DFT results

TlOF [P63mc]
functional: optB86b-vdW
formation energy: -1.22 eV/atom